gaseous OsBr (name: osmium monobromide) was studied in ωB97M-V//ωB97X-D3(BJ), where its ground-state spin multiplicity equals 4.